{"formula": "chalcopyrite Ga₀.₅Al₀.₅P", "case": "temperature: 300, grain: 20, mass of: Al, mass: 69.7", "xc": "Boltzmann equation in r²SCAN, with Al's mass set to 69.7", "directionally averaged κL at 300 K from the r2SCAN phonon BTE with one element's mass altered [W/(m K)]": 103.96, "r2SCAN Boltzmann-transport lattice thermal conductivity κl along the best-conducting direction at 300 K after mass substitution on one element [W/(m K)]": 105.76, "smallest principal component of the lattice thermal conductivity tensor at 300 K from the Boltzmann transport equation with r²SCAN and a modified mass for one element [W/(m K)]": 100.38, "ratio of maximum to minimum directional lattice thermal conductivity at 300 K from the Boltzmann transport equation with r2SCAN and an altered atomic mass for one element": 1.05, "isotopically pure average lattice thermal conductivity at 300 K (r2SCAN, BTE, one element's mass changed) [W/(m K)]": 109.36, "mean fractional linewidth ⟨Γ/ω⟩ at T = 300 K from the phonon BTE (r2SCAN, one element assigned a different mass) [%]": 0.60}
{"formula": "monoclinic KTlCdSe₃", "sg": "Cc", "case": "temperature: 300, mass of: Tl, mass: 114.8", "xc": "Boltzmann equation in r²SCAN+rVV10, with Tl's mass set to 114.8", "directionally averaged κL at 300 K from the r2SCAN phonon BTE with one element's mass altered [W/(m K)]": 0.54, "r2SCAN Boltzmann-transport lattice thermal conductivity κl along the best-conducting direction at 300 K after mass substitution on one element [W/(m K)]": 0.65, "smallest principal component of the lattice thermal conductivity tensor at 300 K from the Boltzmann transport equation with r²SCAN and a modified mass for one element [W/(m K)]": 0.31, "ratio of maximum to minimum directional lattice thermal conductivity at 300 K from the Boltzmann transport equation with r2SCAN and an altered atomic mass for one element": 2.07, "isotopically pure average lattice thermal conductivity at 300 K (r2SCAN, BTE, one element's mass changed) [W/(m K)]": 0.54, "mean fractional linewidth ⟨Γ/ω⟩ at T = 300 K from the phonon BTE (r2SCAN, one element assigned a different mass) [%]": 3.72}
{"formula": "K2GaAlSn4", "sg": "P21", "case": "temperature: 300, mass of: K, mass: 23.0", "xc": "Boltzmann equation in r²SCAN, with K's mass set to 23", "directionally averaged κL at 300 K from the r2SCAN phonon BTE with one element's mass altered [W/(m K)]": 1.46, "r2SCAN Boltzmann-transport lattice thermal conductivity κl along the best-conducting direction at 300 K after mass substitution on one element [W/(m K)]": 1.58, "smallest principal component of the lattice thermal conductivity tensor at 300 K from the Boltzmann transport equation with r²SCAN and a modified mass for one element [W/(m K)]": 1.33, "ratio of maximum to minimum directional lattice thermal conductivity at 300 K from the Boltzmann transport equation with r2SCAN and an altered atomic mass for one element": 1.19, "isotopically pure average lattice thermal conductivity at 300 K (r2SCAN, BTE, one element's mass changed) [W/(m K)]": 1.47, "mean fractional linewidth ⟨Γ/ω⟩ at T = 300 K from the phonon BTE (r2SCAN, one element assigned a different mass) [%]": 2.51}
{"formula": "rhombohedral AlSiCN", "sg": "R3m", "case": "temperature: 300, grain: 20, mass of: C, mass: 14.0", "xc": "Boltzmann equation in r²SCAN, with C's mass set to 14", "directionally averaged κL at 300 K from the r2SCAN phonon BTE with one element's mass altered [W/(m K)]": 256.28, "r2SCAN Boltzmann-transport lattice thermal conductivity κl along the best-conducting direction at 300 K after mass substitution on one element [W/(m K)]": 273.85, "smallest principal component of the lattice thermal conductivity tensor at 300 K from the Boltzmann transport equation with r²SCAN and a modified mass for one element [W/(m K)]": 221.12, "ratio of maximum to minimum directional lattice thermal conductivity at 300 K from the Boltzmann transport equation with r2SCAN and an altered atomic mass for one element": 1.24, "isotopically pure average lattice thermal conductivity at 300 K (r2SCAN, BTE, one element's mass changed) [W/(m K)]": 265.96, "mean fractional linewidth ⟨Γ/ω⟩ at T = 300 K from the phonon BTE (r2SCAN, one element assigned a different mass) [%]": 0.16}
{"formula": "AgAu3O6", "sg": "P1", "case": "temperature: 300, mass of: O, mass: 64.0", "xc": "Boltzmann equation in r²SCAN, with O's mass set to 64", "directionally averaged κL at 300 K from the r2SCAN phonon BTE with one element's mass altered [W/(m K)]": 13.92, "r2SCAN Boltzmann-transport lattice thermal conductivity κl along the best-conducting direction at 300 K after mass substitution on one element [W/(m K)]": 17.57, "smallest principal component of the lattice thermal conductivity tensor at 300 K from the Boltzmann transport equation with r²SCAN and a modified mass for one element [W/(m K)]": 7.54, "ratio of maximum to minimum directional lattice thermal conductivity at 300 K from the Boltzmann transport equation with r2SCAN and an altered atomic mass for one element": 2.33, "isotopically pure average lattice thermal conductivity at 300 K (r2SCAN, BTE, one element's mass changed) [W/(m K)]": 13.95, "mean fractional linewidth ⟨Γ/ω⟩ at T = 300 K from the phonon BTE (r2SCAN, one element assigned a different mass) [%]": 0.58}
{"formula": "rhombohedral ordered MgSe₀.₅S₀.₅", "sg": "R3̄m", "case": "temperature: 300, mass of: Se, mass: 48.0", "xc": "Boltzmann equation in r²SCAN, with Se's mass set to 48", "directionally averaged κL at 300 K from the r2SCAN phonon BTE with one element's mass altered [W/(m K)]": 7.18, "r2SCAN Boltzmann-transport lattice thermal conductivity κl along the best-conducting direction at 300 K after mass substitution on one element [W/(m K)]": 7.76, "smallest principal component of the lattice thermal conductivity tensor at 300 K from the Boltzmann transport equation with r²SCAN and a modified mass for one element [W/(m K)]": 6.89, "ratio of maximum to minimum directional lattice thermal conductivity at 300 K from the Boltzmann transport equation with r2SCAN and an altered atomic mass for one element": 1.13, "isotopically pure average lattice thermal conductivity at 300 K (r2SCAN, BTE, one element's mass changed) [W/(m K)]": 7.42, "mean fractional linewidth ⟨Γ/ω⟩ at T = 300 K from the phonon BTE (r2SCAN, one element assigned a different mass) [%]": 1.95}
{"formula": "triclinic MgNi₃O₇", "sg": "P1̄", "case": "temperature: 300, mass of: Mg, mass: 6.0", "xc": "Boltzmann equation in r²SCAN, with Mg's mass set to 6", "directionally averaged κL at 300 K from the r2SCAN phonon BTE with one element's mass altered [W/(m K)]": 42.49, "r2SCAN Boltzmann-transport lattice thermal conductivity κl along the best-conducting direction at 300 K after mass substitution on one element [W/(m K)]": 64.98, "smallest principal component of the lattice thermal conductivity tensor at 300 K from the Boltzmann transport equation with r²SCAN and a modified mass for one element [W/(m K)]": 4.24, "ratio of maximum to minimum directional lattice thermal conductivity at 300 K from the Boltzmann transport equation with r2SCAN and an altered atomic mass for one element": 15.32, "isotopically pure average lattice thermal conductivity at 300 K (r2SCAN, BTE, one element's mass changed) [W/(m K)]": 44.41, "mean fractional linewidth ⟨Γ/ω⟩ at T = 300 K from the phonon BTE (r2SCAN, one element assigned a different mass) [%]": 0.68}
{"formula": "cubic Mg₃VS₄", "sg": "Pm3̄m", "case": "temperature: 300, mass of: V, mass: 24.3", "xc": "Boltzmann equation in r²SCAN+rVV10, with V's mass set to 24.3", "remark": "without scattering by spins", "directionally averaged κL at 300 K from the r2SCAN phonon BTE with one element's mass altered [W/(m K)]": 24.58, "r2SCAN Boltzmann-transport lattice thermal conductivity κl along the best-conducting direction at 300 K after mass substitution on one element [W/(m K)]": 24.58, "smallest principal component of the lattice thermal conductivity tensor at 300 K from the Boltzmann transport equation with r²SCAN and a modified mass for one element [W/(m K)]": 24.58, "ratio of maximum to minimum directional lattice thermal conductivity at 300 K from the Boltzmann transport equation with r2SCAN and an altered atomic mass for one element": 1.00, "isotopically pure average lattice thermal conductivity at 300 K (r2SCAN, BTE, one element's mass changed) [W/(m K)]": 25.69, "BTE-calculated LTC along the a axis at 300 K using r2SCAN with one element assigned a different mass [W/(m K)]": 24.58}
{"formula": "tetragonal ordered PtSe₀.₂S₀.₈", "sg": "P4₂/m", "case": "temperature: 300, mass of: Pt, mass: 106.4", "xc": "Boltzmann equation in r²SCAN, with Pt's mass set to 106.4", "directionally averaged κL at 300 K from the r2SCAN phonon BTE with one element's mass altered [W/(m K)]": 52.25, "r2SCAN Boltzmann-transport lattice thermal conductivity κl along the best-conducting direction at 300 K after mass substitution on one element [W/(m K)]": 53.87, "smallest principal component of the lattice thermal conductivity tensor at 300 K from the Boltzmann transport equation with r²SCAN and a modified mass for one element [W/(m K)]": 49.00, "ratio of maximum to minimum directional lattice thermal conductivity at 300 K from the Boltzmann transport equation with r2SCAN and an altered atomic mass for one element": 1.10, "isotopically pure average lattice thermal conductivity at 300 K (r2SCAN, BTE, one element's mass changed) [W/(m K)]": 53.51, "mean fractional linewidth ⟨Γ/ω⟩ at T = 300 K from the phonon BTE (r2SCAN, one element assigned a different mass) [%]": 0.30}
{"formula": "rhombohedral BaW₆O₁₂", "sg": "R3̄", "case": "temperature: 300, mass of: Ba, mass: 24.3", "xc": "Boltzmann equation in r²SCAN, with Ba's mass set to 24.3", "directionally averaged κL at 300 K from the r2SCAN phonon BTE with one element's mass altered [W/(m K)]": 5.72, "r2SCAN Boltzmann-transport lattice thermal conductivity κl along the best-conducting direction at 300 K after mass substitution on one element [W/(m K)]": 7.29, "smallest principal component of the lattice thermal conductivity tensor at 300 K from the Boltzmann transport equation with r²SCAN and a modified mass for one element [W/(m K)]": 4.93, "ratio of maximum to minimum directional lattice thermal conductivity at 300 K from the Boltzmann transport equation with r2SCAN and an altered atomic mass for one element": 1.48, "isotopically pure average lattice thermal conductivity at 300 K (r2SCAN, BTE, one element's mass changed) [W/(m K)]": 5.73, "mean fractional linewidth ⟨Γ/ω⟩ at T = 300 K from the phonon BTE (r2SCAN, one element assigned a different mass) [%]": 1.45}
{"formula": "tetragonal ZnBeTe₂", "sg": "P4̄m2", "case": "temperature: 300, mass of: Zn, mass: 9.0", "xc": "Boltzmann equation in r²SCAN+rVV10, with Zn's mass set to 9", "directionally averaged κL at 300 K from the r2SCAN phonon BTE with one element's mass altered [W/(m K)]": 36.87, "r2SCAN Boltzmann-transport lattice thermal conductivity κl along the best-conducting direction at 300 K after mass substitution on one element [W/(m K)]": 38.30, "smallest principal component of the lattice thermal conductivity tensor at 300 K from the Boltzmann transport equation with r²SCAN and a modified mass for one element [W/(m K)]": 34.02, "ratio of maximum to minimum directional lattice thermal conductivity at 300 K from the Boltzmann transport equation with r2SCAN and an altered atomic mass for one element": 1.13, "isotopically pure average lattice thermal conductivity at 300 K (r2SCAN, BTE, one element's mass changed) [W/(m K)]": 45.02, "mean fractional linewidth ⟨Γ/ω⟩ at T = 300 K from the phonon BTE (r2SCAN, one element assigned a different mass) [%]": 0.57}
{"formula": "tetragonal La₃BiThO₄Te", "sg": "P4mm", "case": "temperature: 300, mass of: O, mass: 13.0", "xc": "Boltzmann equation in r²SCAN, with O's mass set to 13", "directionally averaged κL at 300 K from the r2SCAN phonon BTE with one element's mass altered [W/(m K)]": 6.21, "r2SCAN Boltzmann-transport lattice thermal conductivity κl along the best-conducting direction at 300 K after mass substitution on one element [W/(m K)]": 8.09, "smallest principal component of the lattice thermal conductivity tensor at 300 K from the Boltzmann transport equation with r²SCAN and a modified mass for one element [W/(m K)]": 2.45, "ratio of maximum to minimum directional lattice thermal conductivity at 300 K from the Boltzmann transport equation with r2SCAN and an altered atomic mass for one element": 3.30, "isotopically pure average lattice thermal conductivity at 300 K (r2SCAN, BTE, one element's mass changed) [W/(m K)]": 6.27, "mean fractional linewidth ⟨Γ/ω⟩ at T = 300 K from the phonon BTE (r2SCAN, one element assigned a different mass) [%]": 1.45}